Q: What does r²SCAN+rVV10 give for BH3 adsorbed on bare monoclinic HfO2(-111) (coverage 0.76 per nm², intact) (remark: not checked against measurements)?
A: The adsorption energy (against half a free B2H6 molecule) is -1.32 eV.

Q: What does rev-vdW-DF2 on r²SCAN+rVV10 geometries give for one H2 molecule on free-standing monolayer h-BN with a divacancy (remark: r2SCAN+rVV10 missed its lab check on the few such cases measured; the molecule can also react with the sheet)?
A: The adsorption energy (in its physisorption well, negative if bound) is -0.059 eV.

Task: estimate the r²SCAN+rVV10 on rescaled rev-vdW-DF2 geometries result for atomic fluorine adsorbed on the Al–Rh-terminated (110) surface of RhAl (1.3 F atoms/nm², most stable site) (remark: the same calculation in rev-vdW-DF2 missed its lab check on pure metals; has an imaginary mode, so a lower structure may lie near).
Answer: adsorption energy (F taken from gaseous HF minus ½ H2, negative if exothermic) -0.95 eV

Q: What does ωB97M-V//r²SCAN+rVV10 give for AlCl3 on a suspended single layer of WS2 (coverage 0.72 per nm², intact) (remark: not checked against measurements)?
A: The adsorption energy (against half a free Al2Cl6 molecule) is -0.09 eV.